r2SCAN with semicore states run on In-Ga-Zn oxide (amorphous, 5:1:3 metal atomic ratio), In atom (bonded to 6 O at 2.14 to 2.45 Å), melt-quench model no. 4, without defects (remark: such values missed their lab check, which had only other elements; a learned potential made the glass) finished: C_Q(¹¹⁵In) = -91 MHz
r²SCAN run on amorphous In-Ga-Zn oxide (In:Ga:Zn = 2:1:1), In atom (neighbours O at 2.00, 2.03, 2.09 and 2.12 Å; nearest metal In at 3.16 Å; 2.61 Å from the defect) at an O vacancy (charge +2; the missing O was bonded to 3 In and 1 Zn; nearest metals In at 2.4 Å, Zn at 2.5 Å, In at 2.6 Å, In at 2.6 Å and In at 3.4 Å) (remark: such values missed their lab check, which had only other elements; a learned potential made the glass) finished: C_Q(¹¹⁵In) = 465 MHz, EFG asymmetry parameter η = 0.47